compound  space group  case  theory  semilocal ionisation potential IP = E_vac − E_V [eV]  CBM depth below vacuum (semi-local functional) [eV]
(001) HfSe2S surface  P21/m  -  r2SCAN+rVV10  5.78  5.40
Sr5Mn5O13  P4/m  (110) surface  r2SCAN meta-GGA  3.44  2.70